Computed values

When monoclinic Ag3NbI2F6 (C2/m, no. 12) is calculated with DFT-HSE06, the calculated minimum direct band gap is 3.34 eV, the calculated electronic band gap E_g with SOC included is 3.27 eV and the calculated smallest direct gap including spin–orbit coupling (SOC) is 3.31 eV.